First-principles data

- CaNiGa6 (P4/mmm), Cd substituting for Ga (5-fold site), 1 in 24: LDA (VWN) (remark: doubtful: the average over energy may be far from the value at the Fermi level itself, and can even change the other way) density of states within about 0.4 eV of the Fermi level 0.290 states/eV per atom
- Pt2SnHfSe8 (P-1): r²SCAN+rVV10 density of states within about 0.4 eV of the Fermi level 0.165 states/eV per atom
- Pt2Pd2Ni5 (C2/m), (100) surface, 10.4 Å film: AM05 work function 4.5 eV
- SnInZr (Cmcm), (0 0 1) surface plane, 10.4 Å film: HSEsol theoretical band gap 0.0 eV
- TaCr3Ag2S8 (R-3m), neutral Ag-site vacancy, 28-atom cell: DFT-PBEsol density of states within about 0.4 eV of the Fermi level 0.347 states/eV per atom, spin polarisation near the Fermi level 70.05 %, net spin moment of the cell 17.03 μB, largest spin moment on one atom 2.689 μB
- AgTi2 (I4/mmm), (1 0 1) surface plane, 5.6 Å film: DFT-r2SCAN surface energy 2.0 J/m²
- Ni2GeSi (P21/m), (0 0 1) surface plane, 11.3 Å film: DFT-r2SCAN work function 4.6 eV
- CsPO3 (Pnma), neutral O vacancy (2-fold site), 40-atom cell: DFT-HSE06 theoretical widest gap near the Fermi level 6.330 eV, theoretical gap between filled and empty levels 6.330 eV
- BiGaBa6Sb (P-6): MS-PBEl density of states within about 0.4 eV of the Fermi level 0.968 states/eV per atom
- ε-iron monosilicide, Zr-for-Fe substitution, 1 in 32: DFT-r2SCAN (remark: doubtful: the cells may be in different spin or electronic states, so their differences needn't come from the stated change) lattice constant a 4.466 Å, mean distance from the doped site to its 13 nearest neighbours 2.647 Å, change in volume per atom 4.359 %
- AuAg (Pmma), (001) surface, 20.0 Å film: DFT-r2SCAN work function 4.9 eV
- Hf2MgS4 (C2/m), (0 0 1) surface plane, 16.4 Å film: DFT-PBEsol surface energy 1.7 J/m²